formula  system  theory  remark  result
gaseous TeCl(NMe2)⁺  doublet, cation of: chloro(dimethylamido)tellurium  ωB97X-D3(BJ)  -  Hirshfeld charge on the Te atom 0.64 e; Hirshfeld charge on the Cl atom 0.03 e; Hirshfeld charge on the dimethylamido ligand 0.33 e; Hirshfeld spin population on the Te atom 0.46; Hirshfeld spin population on the Cl atom 0.05; Hirshfeld spin population on the dimethylamido ligand 0.50
gaseous TeOF3⁺  triplet, cation of: trifluorooxotellurium  ωB97X-D3(BJ)  a ground state's spin is unsure  Hirshfeld charge on the Te atom 1.12 e; Hirshfeld charge on the O atom 0.18 e; Hirshfeld charge on each F atom -0.10 e; Hirshfeld spin population on the Te atom 0.01; Hirshfeld spin population on the O atom 1.99; Hirshfeld spin population on each F atom 0.00
gaseous TeO2Br⁻  singlet, anion of: bromodioxotellurium  ωB97X-D3(BJ)  -  Hirshfeld charge on the Te atom 0.44 e; Hirshfeld charge on each O atom -0.52 e; Hirshfeld charge on the Br atom -0.40 e
gaseous TeBr3  name: tellurium tribromide  ωB97X-D3(BJ)  -  Hirshfeld charge on the Te atom 0.42 e; least positive Hirshfeld charge on one Br atom -0.19 e; most positive Hirshfeld charge on one Br atom -0.04 e; Hirshfeld spin population on the Te atom 0.53; lowest Hirshfeld spin population on one Br atom 0.04; highest Hirshfeld spin population on one Br atom 0.21
gaseous TeBr4  name: tellurium tetrabromide  ωB97X-D3(BJ)  -  Hirshfeld charge on the Te atom 0.54 e; least positive Hirshfeld charge on one Br atom -0.25 e; most positive Hirshfeld charge on one Br atom -0.02 e
gaseous Te(SiH3)2⁺  doublet, cation of: bis(silyl)tellurium  ωB97X-D3(BJ)  -  Hirshfeld charge on the Te atom 0.42 e; Hirshfeld charge on each silyl ligand 0.29 e; Hirshfeld spin population on the Te atom 0.89; Hirshfeld spin population on each silyl ligand 0.06
gaseous TeOCl⁺  singlet, cation of: chlorooxotellurium  ωB97X-D3(BJ)  -  Hirshfeld charge on the Te atom 1.07 e; Hirshfeld charge on the O atom -0.18 e; Hirshfeld charge on the Cl atom 0.12 e
gaseous Te(NMe2)⁻  singlet, anion of: (dimethylamido)tellurium  ωB97X-D3(BJ)  -  Hirshfeld charge on the Te atom -0.58 e; Hirshfeld charge on the dimethylamido ligand -0.42 e
gaseous TeO3  name: tellurium trioxide  ωB97X-D3(BJ)  -  Hirshfeld charge on the Te atom 0.97 e; Hirshfeld charge on each O atom -0.32 e
gaseous TeH(OSiMe3)⁻  doublet, anion of: hydrido(trimethylsiloxo)tellurium  ωB97X-D3(BJ)  -  Hirshfeld charge on the Te atom -0.26 e; Hirshfeld charge on the lone H on the central Te -0.03 e; Hirshfeld charge on the trimethylsiloxo ligand -0.71 e; Hirshfeld spin population on the Te atom 0.73; Hirshfeld spin population on the lone H on the central Te 0.01; Hirshfeld spin population on the trimethylsiloxo ligand 0.26